First-principles data

V2IrNi2Si4 (P3m1, trigonal), uniaxially strained by +1% along [0001] by DFT-PBEsol → mean ε_trans -0.346 %
In2Ga2N3As (P3m1, trigonal), uniaxially strained by +1.6% along [0001] by DFT (r2SCAN) → mean ε_trans -0.416 %
GeBi2Te4 (R-3m), -3.6% uniaxial strain along [11-20] by r2SCAN+rVV10 → mean ε_trans 1.128 %
NaLiBeGeSe4 (I-4), -1% uniaxial strain along [001] by hybrid DFT (HSE06) → mean ε_trans 0.340 %
Ir3Co4 (R3m, rhombohedral), uniaxially strained by +1% along [1-100] by DFT-PBEsol → mean ε_trans -0.237 %
CaCuZn2Se4 (I-42m), -1.2% uniaxial strain along [110] by DFT (r2SCAN) → mean ε_trans 0.491 %
AlB2-type ZrB2 (P6/mmm), +2% uniaxial strain along [0001] by DFT (r2SCAN) → mean ε_trans -0.363 %
4H-SnS2 (P6_3mc, hexagonal), uniaxially strained by -2% along [11-20] by HSE06+D3 → mean ε_trans 0.496 %
Hf2TlC MAX phase, uniaxially strained by -1.5% along [0001] by DFT (r2SCAN) → mean ε_trans 0.302 %
Ni3Sn (P63/mmc), +3% uniaxial strain along [11-20] by DFT (r2SCAN) → mean ε_trans -0.898 %
MgScTi4Ni6 (I4/mmm, tetragonal), uniaxially strained by -1.6% along [110] by DFT (r2SCAN) → mean ε_trans 0.597 %
Ga4Se3S (P6_3mc, hexagonal), uniaxially strained by +2.4% along [1-100] by r2SCAN+D3(BJ) → mean ε_trans -0.581 %